DFT results

* LiAg2VS3Se (space group Cm): r2SCAN photon energy at which the absorption coefficient reaches 10 μm⁻¹ 1.931 eV, reflectance (589 nm) 26.64 %, index of refraction at 589 nm 2.782, extinction coefficient at 589 nm 0.930, index of refraction at 193 nm 2.033, extinction coefficient at 193 nm 0.932
* AgBC4N4 (space group #215): evGW0@PBEsol photon energy at which the absorption coefficient reaches 10 μm⁻¹ 8.163 eV, reflectance (589 nm) 4.021 %, index of refraction at 589 nm 1.502, extinction coefficient at 589 nm 0.000, index of refraction at 193 nm 1.660, extinction coefficient at 193 nm 0.000
* Na3AgAl2B2S8 (space group #5): PBEsol photon energy at which the absorption coefficient reaches 10 μm⁻¹ 3.281 eV, reflectance (589 nm) 19.43 %, index of refraction at 589 nm 2.577, extinction coefficient at 589 nm 0.000, index of refraction at 193 nm 2.311, extinction coefficient at 193 nm 1.970
* BeAg2SiTe3Se (space group #1): HSE06 photon energy at which the absorption coefficient reaches 10 μm⁻¹ 2.678 eV, reflectance (589 nm) 25.90 %, index of refraction at 589 nm 3.073, extinction coefficient at 589 nm 0.011, index of refraction at 193 nm 2.048, extinction coefficient at 193 nm 1.988
* LiRhSe2 (space group #164), neutral Ar interstitial, 36-site supercell: SCAN photon energy at which the absorption coefficient reaches 10 μm⁻¹ 1.201 eV, reflectance (589 nm) 42.47 %, extinction coefficient at 589 nm 1.851, index of refraction at 193 nm 2.114
* MgZn2Se2S (space group Cm): PBEsol photon energy at which the absorption coefficient reaches 10 μm⁻¹ 3.216 eV, reflectance (589 nm) 23.41 %, index of refraction at 589 nm 2.860, extinction coefficient at 589 nm 0.196, index of refraction at 193 nm 2.060, extinction coefficient at 193 nm 1.770
* ordered Cs0.5Rb0.5ICl6 (space group #166): DD-RSH-CAM photon energy at which the absorption coefficient reaches 10 μm⁻¹ 4.217 eV, reflectance (589 nm) 12.48 %, index of refraction at 589 nm 2.093, extinction coefficient at 589 nm 0.000, index of refraction at 193 nm 1.980, extinction coefficient at 193 nm 1.962
* CdMgZn3O5 (space group P1): Hartree-Fock photon energy at which the absorption coefficient reaches 10 μm⁻¹ 10.86 eV, reflectance (589 nm) 4.394 %, index of refraction at 589 nm 1.530, extinction coefficient at 589 nm 0.000, index of refraction at 193 nm 1.590, extinction coefficient at 193 nm 0.000
* ordered ZnSn0.5Ge0.5N2 (space group #31): HSE06 photon energy at which the absorption coefficient reaches 10 μm⁻¹ 3.356 eV, reflectance (589 nm) 19.32 %, index of refraction at 589 nm 2.567, extinction coefficient at 589 nm 0.051, index of refraction at 193 nm 2.861, extinction coefficient at 193 nm 1.041
* CsHg2TlTeSe3 (space group #1): r2SCAN photon energy at which the absorption coefficient reaches 10 μm⁻¹ 2.052 eV, reflectance (589 nm) 32.09 %, index of refraction at 589 nm 3.492, extinction coefficient at 589 nm 0.624, index of refraction at 193 nm 1.693, extinction coefficient at 193 nm 1.374
* PbMgSnSe3 (space group #5): r2SCAN photon energy at which the absorption coefficient reaches 10 μm⁻¹ 1.673 eV, reflectance (589 nm) 43.37 %, index of refraction at 589 nm 4.596, extinction coefficient at 589 nm 1.072, index of refraction at 193 nm 1.557, extinction coefficient at 193 nm 1.677
* BiMoN3 (space group C2/c): HSE06 photon energy at which the absorption coefficient reaches 10 μm⁻¹ 2.166 eV, reflectance (589 nm) 33.46 %, index of refraction at 589 nm 3.701, extinction coefficient at 589 nm 0.387, index of refraction at 193 nm 2.112, extinction coefficient at 193 nm 1.848